{"formula": "HfNi2B2", "sg": "I4/mmm", "xc": "Ziman's formula (on r2SCAN's electron-phonon coupling, with PBEsol's spin-orbit correction)", "phonon-limited TCR at 300 K (r2SCAN, including any SOC correction) [% per K]": 0.451}
{"formula": "LiPt3Be2", "sg": "P4/mmm, tetragonal", "case": "spin-orbit: if heavy", "xc": "Ziman's formula (on r2SCAN's electron-phonon coupling, with PBEsol's spin-orbit correction)", "phonon-limited TCR at 300 K (r2SCAN, including any SOC correction) [% per K]": 0.410}
{"formula": "Rh3Sn2", "sg": "P-3m1, trigonal", "xc": "Ziman's formula (on r2SCAN's electron-phonon coupling, with PBEsol's spin-orbit correction)", "phonon-limited TCR at 300 K (r2SCAN, including any SOC correction) [% per K]": 0.352}
{"formula": "NaCuSn2", "sg": "Cmcm, orthorhombic", "xc": "Ziman's formula (on r2SCAN's electron-phonon coupling, with PBEsol's spin-orbit correction)", "phonon-limited TCR at 300 K (r2SCAN, including any SOC correction) [% per K]": 0.343}
{"formula": "Zr5GaSb3", "sg": "P63/mcm, hexagonal", "xc": "Ziman's formula (on r2SCAN's electron-phonon coupling, with PBEsol's spin-orbit correction)", "phonon-limited TCR at 300 K (r2SCAN, including any SOC correction) [% per K]": 0.362}
{"formula": "Ta5Ga3", "sg": "I4/mcm", "xc": "Ziman's formula (on r2SCAN's electron-phonon coupling, with PBEsol's spin-orbit correction)", "phonon-limited TCR at 300 K (r2SCAN, including any SOC correction) [% per K]": 0.352}
{"formula": "Sc5Bi4Se", "sg": "I4/mmm", "xc": "Ziman's formula (on r2SCAN's electron-phonon coupling, with PBEsol's spin-orbit correction)", "phonon-limited TCR at 300 K (r2SCAN, including any SOC correction) [% per K]": 0.346}
{"formula": "YbAuIn", "sg": "P-62m, hexagonal", "xc": "Ziman's formula (on r2SCAN's electron-phonon coupling, with PBEsol's spin-orbit correction)", "phonon-limited TCR at 300 K (r2SCAN, including any SOC correction) [% per K]": 0.342}
{"formula": "Pd2Te3", "sg": "R-3m, rhombohedral", "xc": "Ziman's formula (on r2SCAN's electron-phonon coupling, with PBEsol's spin-orbit correction)", "phonon-limited TCR at 300 K (r2SCAN, including any SOC correction) [% per K]": 0.345}
{"formula": "V5Ru2Os", "sg": "I4/mmm, tetragonal", "xc": "Ziman's formula (on r2SCAN's electron-phonon coupling, with PBEsol's spin-orbit correction)", "phonon-limited TCR at 300 K (r2SCAN, including any SOC correction) [% per K]": 0.393}
{"formula": "Sc4GeTe3", "sg": "C2/m, monoclinic", "case": "spin-orbit: if heavy", "xc": "Ziman's formula (on r2SCAN's electron-phonon coupling, with PBEsol's spin-orbit correction)", "phonon-limited TCR at 300 K (r2SCAN, including any SOC correction) [% per K]": 0.364}
{"formula": "Ta5SeS", "sg": "I4mm, tetragonal", "case": "spin-orbit: if heavy", "xc": "Ziman's formula (on r2SCAN's electron-phonon coupling, with PBEsol's spin-orbit correction)", "phonon-limited TCR at 300 K (r2SCAN, including any SOC correction) [% per K]": 0.355}